First-principles data

Calculations on Al6P5As (space group P3m1) (at 1.5 gigapascals) with GGA-PBEsol yield a volume per atom of 20.6 Å^3/atom.
With r²SCAN, we obtain for BaAgI3 (space group C2/m) a volume per atom of 41.7 Å^3/atom.